Computed values

Q: What does PET-OMat-S (machine-learned potential) give for RhPtAl2 in P4/mmm?
A: The GH is 78.32 GPa, the Young's modulus (Voigt–Reuss–Hill average) is 206.1 GPa, the second-order elastic constant C11 is 271.8 GPa, the second-order elastic constant C12 is 129.5 GPa, the second-order elastic constant C13 is 156.7 GPa and the second-order elastic constant C33 is 245.6 GPa.

Task: estimate the DFT-PBEsol result for AcKCl4 in Imma.
Answer: E_f -2.4 eV/atom

Task: estimate the PBEsol+DMFT result for Ni6FeW in P4/mmm.
Answer: largest local d moment surviving at long times in the paramagnet 2.650 μB and largest instantaneous d-electron local moment 2.805 μB

Q: What does DFT (r2SCAN) give for magnesium acetylide in P4_2/mnm (under biaxial strain of +1.5% in the (100) plane)?
A: The direction-averaged hole mass mh (harmonic mean) is 1.428 m_0, the strain energy is 1.243 meV per atom and the mean in-plane normal stress in the tension-positive convention is 1.075 GPa.

Q: What does DFT (LDA) give for NaCuSe in P63/mmc (remark: doubtful: so small a gap may close between the k-points)?
A: The calculated Eg is 0.1 eV.

Q: What does hybrid DFT (HSE06) give for Hf2FeIr2CoGa2 in P-4m2?
A: The cell volume per atom is 15 Å³/atom.

Task: estimate the SevenNet-l3i5 (machine-learned potential) result for Ni2SrP2 in I4/mmm (under biaxial strain of -1.2% in the (110) plane).
Answer: cell volume per atom 17 Å³/atom

Q: What does OFR2 give for Tl3GaAlSb5 in Imm2 (+1.6% biaxial strain in the (010) plane, other dimensions held)?
A: The calculated Eg is 0.0 eV.

Q: What does rSCAN give for NiRuMoW in Pmm2 (remark: doubtful: it includes the strain energy of another functional's geometry)?
A: The E_f is 0.1 eV/atom.

Task: estimate the evGW0@PBEsol result for BaPd2S4 in P21/m (-1.6% biaxial strain in the (001) plane).
Answer: calculated Eg 1.5 eV

Q: What does DFT (r2SCAN) give for Cd4Hf3SnO12 in P-1 (+3% uniaxial strain along [001])?
A: The maximum distance from O to its first-shell neighbors is 2.391 Å and the average transverse strain is -0.751 %.

Task: estimate the DFT (r2SCAN) result for SbTiO3 in R3m.
Answer: E_f -2.2 eV/atom